HSE06 on r2SCAN geometries gives an O atom (neighbours Zn at 2.03 Å (which has 4 O), Zn at 2.05 Å (4 O), In at 2.16 Å (5 O), In at 2.26 Å (5 O); 2.39 Å from the defect) at interstitial H (charge 0; as H on metal; nearest metals Zn at 1.7 Å, Zn at 1.8 Å, In at 3.0 Å, Zn at 3.1 Å and Ga at 3.5 Å) in amorphous InGaZnO4 with a low mass density of 5.24 g cm⁻³ (remark: a learned potential made the glass; the structure isn't a minimum in HSE06; this form is never the stable one in HSE06) a s-projected atomic spin population (PAW sphere) of 0.006 electrons and a p-electron spin moment of the atom within its PAW sphere of 0.124 electrons.